{"compound": "ordered In₀.₅Ga₀.₅Te", "space_group": "I4/mcm, #140", "method": "DFT-PBEsol", "theoretical band gap E_g [eV]": 0.00}